Simulation summary

Compound  Symmetry  Theory  Result
Ti3Ta2NbC6  C2/m  DFT-r2SCAN  EFG Vzz (Ta) -2.38 ×10²¹ V/m²; Ta quadrupolar asymmetry parameter ηQ 0.03; absolute value of eQV_zz/h at the tantalum nucleus 183 MHz; frequency of the uppermost Ta NQR line 39.1 MHz; EFG Vzz (Nb) -0.77 ×10²¹ V/m²; Nb quadrupolar asymmetry parameter ηQ 0.26
Pb2ScInBr8  P2/m  r2SCAN+rVV10  EFG Vzz (In) 2.80 ×10²¹ V/m²; In quadrupolar asymmetry parameter ηQ 0.30; absolute value of eQV_zz/h at the indium nucleus 52.3 MHz; frequency of the uppermost In NQR line 8.65 MHz
Fr2CuH3  C2/c  DFT-r2SCAN  EFG Vzz (Fr) 22.3 ×10²¹ V/m²; Fr quadrupolar asymmetry parameter ηQ 0.37; EFG Vzz (Cu) 18.0 ×10²¹ V/m²; Cu quadrupolar asymmetry parameter ηQ 0.05; absolute value of eQV_zz/h at the copper nucleus 95.9 MHz; frequency of the uppermost Cu NQR line 48.0 MHz
VFe8  I4/mmm  DFT-r2SCAN  EFG Vzz (V) 0.57 ×10²¹ V/m²; V quadrupolar asymmetry parameter ηQ 0.00; absolute value of eQV_zz/h at the vanadium nucleus 0.711 MHz; frequency of the uppermost V NQR line 0.152 MHz